Simulation summary

When a free pair of neutral lanthanum and tantalum atoms (lowest-energy state found, with respect to the isolated atoms) is calculated with scalar-relativistic Hartree-Fock (remark: not checked against measurements; lacks spin-orbit coupling, which matters here), the interaction energy (1.1 Å apart) is 204.6 eV, the interaction energy (1.2 Å apart) is 134.6 eV, the interaction energy (1.3 Å apart) is 88.98 eV, the interaction energy (1.4 Å apart) is 58.89 eV, the interaction energy (1.5 Å apart) is 38.57 eV and the interaction energy (1.6 Å apart) is 25.08 eV.
When an inhibitor layer of butanethiol (bound by BuSH + NH2* → C4H9S* + NH3) on a-Si2N2O with NH2, OH and NH surface densities of 1.7, 3.4 and 3.4 nm⁻² (supercell area of 1.18 nm²) is calculated with rev-vdW-DF2//r²SCAN+rVV10 (remark: r2SCAN+rVV10 missed its lab check on layers' densities and losses; one patch of a glass that a learned potential made; the slab has a lower form; this layer may not form), the reaction energy per added molecule (from 0 to 0.8 per nm²) is -0.35 eV.
We ran ωB97X-D3(BJ) on the reactant complex of the gas-phase reaction Hf(N(CH3)2)3Cp + Si(OH)(NH2)3 → Hf(OSi(NH2)3)(N(CH3)2)2Cp + HN(CH3)2 (singlet; second reactant: a molecular model of a silanol on nitride; surface modeled: silicon nitride) and found that its entropy at 298 K and 1 bar relative to the separated reactants is -201.1 J/(mol K) and its total Hirshfeld charge on the first reactant's atoms is 0.08 e.
When the Fe⁺ + O dissociation channel of isolated FeO⁺ is calculated with ωB97M-V//ωB97X-D3(BJ) (remark: not checked against measurements; the double hybrid and the other functionals disagree; a ground state's spin is unsure), the dissociation energy at 0 K is 3.22 eV.